With r2SCAN+rVV10, we obtain for YTl<sub>2</sub>CsI<sub>6</sub> (R3) a number of electrons in occupied 5p states per I atom of 5.4 and a barycentre of the filled part of the I 5p band referenced to the valence band edge E<sub>v</sub> of -1.52 eV.

Calculations on Tl<sub>2</sub>H<sub>2</sub>Se (C2/m) with r2SCAN+rVV10 yield a number of electrons in occupied 6s states per Tl atom of 1.8, a barycentre of the filled part of the Tl 6s band referenced to the valence band edge E<sub>v</sub> of -4.83 eV, a number of electrons in occupied 6p states per Tl atom of 1.0, a number of electrons in occupied 1s states per H atom of 1.0, a barycentre of the filled part of the H 1s band referenced to the valence band edge E<sub>v</sub> of -6.72 eV and a number of electrons in occupied 4p states per Se atom of 4.5.